Simulation summary

At the DFT-r2SCAN level, RuOsP4 (P2/m) shows an incompressibility of 211 GPa.
According to r2SCAN+U, orthorhombic FeCm2SbO7 (Imma) has an electron m* (∥ c) of 2.0 mₑ, a me*[100] of 2.4 mₑ and a me* along b of 2.7 mₑ.
At the DFT-r2SCAN level, tetragonal Mg3RuPt12 (P4/mmm) shows an atomic volume of 15.1 Å^3/atom.
According to DFT-r2SCAN, cubic CaLaAuIn (F-43m) has an atomic volume of 27.6 Å^3/atom.
According to r2SCAN+rVV10, monoclinic Rb3Tm2BiTe6 (C2/m) has an atomic volume of 36.7 Å^3/atom.
At the DFT-r2SCAN level, triclinic Ag6Mo10O33 (P-1) shows a ⟨V_Bader⟩(Ag) of 18.6 Å3, a ⟨V_Bader⟩(Mo) of 9.2 Å3 and a ⟨V_Bader⟩(O) of 13.6 Å3.
At the DFT-r2SCAN level, monoclinic Sc2CoGeSi (C2/m) shows an elastic tensor component C44 of 73.3 GPa, an elastic tensor component C55 of 74.9 GPa, an elastic tensor component C66 of 89.0 GPa, an elastic tensor component C15 of 3.5 GPa, an elastic tensor component C25 of 0.0 GPa and an elastic tensor component C35 of 8.1 GPa.
According to r2SCAN + spin-orbit coupling, monoclinic C2H4O6P2Sn2 (P2_1/c) has a r²SCAN energy gap with spin-orbit interaction of 4.04 eV.